Computed values

Formula; Symmetry; System; Theory; Migration energy for three-dimensional diffusion [eV]
Ti6C5O; C2/m; oxygen interstitial migration, path: the easiest that leads in all three directions; r2SCAN on a learned potential's paths; 0.66
V3AsN; Cmcm; migration of the nitrogen vacancy, path: the easiest that leads in all three directions; r2SCAN on a learned potential's paths; 4.99
AgCd2GaS4; Pmn21; migration of the silver vacancy, ion charge: 1, path: the easiest that leads in all three directions; r2SCAN on a learned potential's paths; 1.80
TiPt8; I4/mmm; migration of the platinum vacancy, path: the easiest that leads in all three directions; r2SCAN on a learned potential's paths; 1.53
LiMnFeF6; P321; migration of the lithium vacancy, ion charge: 1, path: the easiest that leads in all three directions; r2SCAN+U on a learned potential's paths; 1.57
hexagonal vanadium disilicide; -; migration of the silicon vacancy, path: the easiest that leads in all three directions; r2SCAN on a learned potential's paths; 0.82
Ba5Sb3F; I4/mcm; migration of the fluorine vacancy, ion charge: -1, path: the easiest that leads in all three directions; r2SCAN+rVV10 on a learned potential's paths; 2.87
gallium orthoniobate (GaNbO4); C2/m; migration of the gallium vacancy, ion charge: 3, path: the easiest that leads in all three directions; r2SCAN on a learned potential's paths; 3.76
copper germanium sulphide (Cu2GeS3); Imm2; migration of the copper vacancy, path: the easiest that leads in all three directions; r2SCAN on a learned potential's paths; 1.07
Cs2UO4; I4/mmm; O migration by the vacancy mechanism, charge: -2, path: the easiest that leads in all three directions; r2SCAN on a learned potential's paths; 4.43
γ-dicalcium germanate; -; calcium interstitial migration, ion charge: 2, path: the easiest that leads in all three directions; r2SCAN on a learned potential's paths; 1.41
Na2SeO3; P21/c; Na migration by the interstitial mechanism, charge: 1, path: the easiest that leads in all three directions; r2SCAN on a learned potential's paths; 0.52
CdZnTe2; P-4m2; tellurium interstitial migration, path: the easiest that leads in all three directions; r2SCAN+rVV10 on a learned potential's paths; 0.70
Sc3SnC; Pm-3m; scandium interstitial migration, path: the easiest that leads in all three directions; r2SCAN on a learned potential's paths; 1.03
Cd7ZnTe8; F-43m; Te migration by the interstitial mechanism, path: the easiest that leads in all three directions; r2SCAN+rVV10 on a learned potential's paths; 0.34
orthorhombic LaYO3; Pnma; La migration by the vacancy mechanism, charge: 3, path: the easiest that leads in all three directions; r2SCAN on a learned potential's paths; 3.15
orthorhombic beryllium silicon nitride; -; migration of the beryllium vacancy, ion charge: 2, path: the easiest that leads in all three directions; r2SCAN on a learned potential's paths; 2.05
cubic perovskite barium zirconium oxide; -; barium interstitial migration, ion charge: 2, path: the easiest that leads in all three directions; r2SCAN on a learned potential's paths; 1.41
dicobalt boride (Co2B); I4/mcm; migration of the cobalt vacancy, path: the easiest that leads in all three directions; r2SCAN on a learned potential's paths; 1.84
dititanium trisulfide (Ti2S3); Cc; migration of the sulfur vacancy, path: the easiest that leads in all three directions; r2SCAN on a learned potential's paths; 2.16
ZrTi6Bi6; P6/mmm; bismuth interstitial migration, path: the easiest that leads in all three directions; r2SCAN on a learned potential's paths; 1.58
Ba2SrAl2P4; C2/m; P migration by the interstitial mechanism, path: the easiest that leads in all three directions; r2SCAN+rVV10 on a learned potential's paths; 2.39
Cu2MgSiS4; Pmn21; migration of the copper vacancy, ion charge: 1, path: the easiest that leads in all three directions; r2SCAN on a learned potential's paths; 1.34
KRaGdWO6; F-43m; oxygen interstitial migration, ion charge: -2, path: the easiest that leads in all three directions; r2SCAN on a learned potential's paths; 1.26